First-principles data

PBE run on tetragonal CeHfO4 [P4/mmm] (remark: doubtful: the cell and its end members may not have kept one structure) finished: mixing energy relative to CeO2 and HfO2 in the Fm-3m structure = 58.97 meV atom⁻¹